Computed values

Crystal & System & Theory & Remark & Impurity segregation energy with respect to a substitutional lattice site in bulk Al3Sc (negative if bound) [eV] \\
\hline
Ru substituting for Sc at the Σ5 (210)[001] symmetric tilt grain boundary in L1_2-Al3Sc & solute at the Sc site with the most free volume, 1 atom per 1.12 nm² & r2SCAN & not checked against measurements & -0.47 \\